Calculated properties

γ-Nb4N3 [I4/mmm] by LDA => near-Fermi-level density of states (DOS, window half-width ≈ 0.2 eV) 0.386 states/eV per atom
Sb4Se3Te3, sheet, +2.25% uniaxial strain along a shortest lattice vector, other dimensions held by PBE => EA 4.83 eV
cubic strontium hafnium zirconium oxide Sr2HfZrO6 [Fm-3m] by WC => V/N 14.0 A^3/atom
monoclinic Al2In2S3Se [Pm], +0.75% biaxial strain in the (010) plane by LDA => average electron effective mass 0.35 mₑ